First-principles data

We ran r2SCAN+rVV10 on polar orthorhombic HfO2 (space group 29) with cation-site Gd at 6.25% and compensating O vacancies on 1.56% of the O sublattice ((111) film, +1% epitaxial strain, one Hf30Gd2O63 SQS supercell) and found that its average Bader charge per Gd atom is 2.20 e, its average Bader charge per Hf atom is 2.73 e and its average Bader charge per O atom is -1.37 e.
We ran r2SCAN+rVV10 on Gd-doped tetragonal (P42/nmc) Hf0.5Zr0.5O2 with Gd on 12.5% of cation sites and compensating vacancies on 3.12% of O sites (in-plane cell vectors of the polar phase's (111) plane scaled by +2% biaxial strain, own orientation of lowest energy, one special quasi-random Hf14Zr14Gd4O62 cell) (remark: the tetragonal cell is distorted, and is tetragonal only on average) and found that its average Bader charge per Gd atom is 2.22 e, its average Bader charge per Hf atom is 2.72 e, its average Bader charge per Zr atom is 2.69 e and its average Bader charge per O atom is -1.37 e.
We ran r2SCAN+rVV10 on polar orthorhombic ZrO2 (space group 29) with cation-site Gd at 6.25% and compensating O vacancies on 1.56% of the O sublattice ((111) film, 0% epitaxial strain, one Zr30Gd2O63 SQS supercell) and found that its average Bader charge per Gd atom is 2.21 e, its average Bader charge per Zr atom is 2.69 e and its average Bader charge per O atom is -1.35 e.
When tetragonal (P42/nmc) HfO2 with Gd on 6.25% of the cation sites, Sc on 6.25% of the cation sites and compensating vacancies on 3.12% of the O sites (stress-free, one quasi-random Hf28Gd2Sc2O62 cell) is calculated with r2SCAN+rVV10 (remark: the tetragonal cell is distorted, and is tetragonal only on average), the average Bader charge per Gd atom is 2.22 e, the average Bader charge per Hf atom is 2.73 e, the average Bader charge per Sc atom is 2.13 e and the average Bader charge per O atom is -1.37 e.
We ran r2SCAN+rVV10 on tetragonal (P42/nmc) ZrO2 co-doped with Gd on 3.12% and Ga on 3.12% of the cation sites, with compensating vacancies on 1.56% of the O sites (0 GPa, Zr30GdGaO63 quasirandom supercell, single configuration) and found that its average Bader charge per Gd atom is 2.22 e, its average Bader charge per Zr atom is 2.69 e, its average Bader charge per Ga atom is 2.00 e and its average Bader charge per O atom is -1.35 e.
We ran r2SCAN+rVV10 on tetragonal (P42/nmc) ZrO2 with Gd on 12.5% of the cation sites and compensating vacancies on 3.12% of the O sites (clamped to the polar phase's (111) plane at -2% biaxial strain, in its own lowest orientation, one quasi-random Zr28Gd4O62 cell) (remark: the tetragonal cell is distorted, and is tetragonal only on average) and found that its average Bader charge per Gd atom is 2.22 e, its average Bader charge per Zr atom is 2.69 e and its average Bader charge per O atom is -1.36 e.
We ran r2SCAN+rVV10 on tetragonal (P42/nmc) HfO2 co-doped with Gd on 12.5% and Ti on 6.25% of the cation sites, with compensating vacancies on 3.12% of the O sites (0 GPa, Hf26Gd4Ti2O62 quasirandom supercell, single configuration) (remark: the tetragonal cell is distorted, and is tetragonal only on average; nearer to cubic than to tetragonal) and found that its average Bader charge per Gd atom is 2.22 e, its average Bader charge per Hf atom is 2.73 e, its average Bader charge per Ti atom is 2.33 e and its average Bader charge per O atom is -1.36 e.
When polar orthorhombic (Pca21) HfO2 with Gd on 6.25% of the cation sites and F on 3.12% of the anion sites (stress-free, one quasi-random Hf30Gd2O62F2 cell) is calculated with r2SCAN+rVV10, the average Bader charge per Gd atom is 2.22 e, the average Bader charge per Hf atom is 2.73 e, the average Bader charge per O atom is -1.37 e and the average Bader charge per F atom is -0.82 e.
We ran r2SCAN+rVV10 on polar orthorhombic (Pca21) Hf0.5Zr0.5O2 with Gd on 6.25% of the cation sites, Ce on 3.12% of the cation sites and compensating vacancies on 1.56% of the O sites (stress-free, one quasi-random Zr15Hf14Gd2CeO63 cell) and found that its average Bader charge per Gd atom is 2.21 e, its average Bader charge per Hf atom is 2.73 e, its average Bader charge per Zr atom is 2.69 e, its average Bader charge per Ce atom is 2.37 e and its average Bader charge per O atom is -1.35 e.
We ran r2SCAN+rVV10 on polar orthorhombic (Pca21) Hf0.5Zr0.5O2 with Gd on 6.25% of the cation sites and compensating vacancies on 1.56% of the O sites ((111) film at -3% biaxial strain, one quasi-random Hf15Zr15Gd2O63 cell) and found that its average Bader charge per Gd atom is 2.19 e, its average Bader charge per Hf atom is 2.72 e, its average Bader charge per Zr atom is 2.68 e and its average Bader charge per O atom is -1.35 e.
When ZrO2 in the tetragonal P42/nmc structure with Gd replacing 12.5% of the cations and F replacing 6.25% of the anions (0 GPa, Zr28Gd4O60F4 quasirandom supercell, single configuration) is calculated with r2SCAN+rVV10, the average Bader charge per Gd atom is 2.23 e, the average Bader charge per Zr atom is 2.70 e, the average Bader charge per O atom is -1.35 e and the average Bader charge per F atom is -0.81 e.
We ran r2SCAN+rVV10 on monoclinic (P21/c) HfO2 where Gd and Ce occupy 12.5% and 6.25% of the cation sites and compensating vacancies occupy 3.12% of the O sites (0 GPa, Hf26Gd4Ce2O62 quasirandom supercell, single configuration) and found that its average Bader charge per Gd atom is 2.20 e, its average Bader charge per Hf atom is 2.71 e, its average Bader charge per Ce atom is 2.40 e and its average Bader charge per O atom is -1.36 e.